Simulation summary

formula, symmetry, case, method, remark, result
Li7NaO4, "P-43m, cubic", +4.5% shear deformation between [110] and [001], r2SCAN+D3(BJ), -, calculated VBM–CBM gap 5.0 eV
m-HfO2, -, -, PBEsol, -, average electron effective mass 1.26 mₑ
B6N5P, "R32, rhombohedral", -, rSCAN, doubtful: it includes the strain energy of another functional's geometry, formation energy per atom -0.9 eV per atom
TaVN2, P-6, -1% biaxial strain in the (0001) plane, PET-OMAD-S (machine-learned potential), -, mean atomic volume 10 Å³/atom